Task: estimate the r²SCAN+rVV10 result for the etch step (*O)3SiF + HF(g) → (*O)2SiF2 + *OH (HF breaking the Si-O back bond, with a neighbouring group of the surface as the proton's relay) on α-quartz SiO$_2$(10$\bar{1}$0) with 7.6 × 10¹⁴ vicinal silanols cm⁻² (1.31 nm² cell) (remark: this method missed its lab check on barriers).
Answer: intrinsic activation barrier (referenced to the adsorbed reactants) 1.71 eV, ΔE‡ measured from the separated reactants 0.96 eV and reverse activation barrier 1.42 eV

Task: estimate the RPBE//r²SCAN+rVV10 result for the reaction SiH2* → SiH* + H* (decomposition of an adsorbed fragment; the group's H moves to a surface Ge atom that is bonded to its site) bridging neighbouring atoms of two dimers in one row (Ge and Ge) on otherwise clean Ge(001)-2×1, strained by −3.0% in its plane (2.41 nm² cell) (remark: r2SCAN+rVV10 missed its lab check on barriers; a state with two lone dangling bonds may have a lower, spin-polarized form).
Answer: activation barrier 1.16 eV and barrier for the reverse reaction 0.58 eV

Q: What does ωB97M-V//r²SCAN+rVV10 with a CCSD(T) cluster correction give for the reaction GeCl2(g) + H* → GeHCl2* (insertion in a surface bond) at a surface Si atom on hydrogen-terminated Si(111) surface (1.15 nm² cell) (remark: not checked against measurements)?
A: The transition-state energy relative to the adsorbed state is 1.13 eV, the apparent barrier referenced to separated reactants is 0.78 eV, the barrier for the reverse reaction is 1.74 eV and the energetic span δE, max(E$_j$ − E$_i$) with state j after state i is 1.13 eV.

Task: estimate the r²SCAN+rVV10 result for the etch step (*N)2(*NH)SiF + HCl(g) → (*N)2SiClF···*NH2 (HCl adding across the Si-N back bond (to *NH)) on a-Si$_3$N$_4$ with 4.3 NH$_2$/nm² and 4.3 NH/nm² (at the Si that starts bonded to F at 1.61, N at 1.70, N at 1.78 and N at 1.82 Å, 1.16 nm² cell) (remark: this method missed its lab check on barriers; a barrierless path may exist; a higher saddle may lie on the way; a proton is already shared or passed in the adsorbed state; its edge-sharing tetrahedra may be unusually reactive; one patch of a glass that a learned potential made; one site of one small amorphous model; other bonds change too; the surface is metastable, as it has a lower form).
Answer: intrinsic activation barrier (referenced to the adsorbed reactants) 1.34 eV